Simulation summary

compound, system, method, remark, log10 of the uptake rate on oxidised Ru over that on SiO2 at 150 °C
"disordered RuO2 layer on Ru(0001), with 3.8 OH per nm² (a model of ruthenium's native oxide) versus amorphous SiO2 with 4.1 OH per nm²", "initial uptake of tricarbonyl(trimethylenemethane)ruthenium after the inhibitor aniline (100 Pa; a full layer wherever it stays), precursor at 10 Pa", transition-state theory on rev-vdW-DF2//r2SCAN+rVV10 (no better than guessing on published processes), "this method missed its lab check on sticking probabilities; first steps on ideal surfaces, not a film's selectivity; one patch of a glass that a learned potential made; the reference surface relaxed to a lower form; the slab has a lower form; this approach missed its lab check on selectivity; uptake on oxidised Ru may be too low", -36.3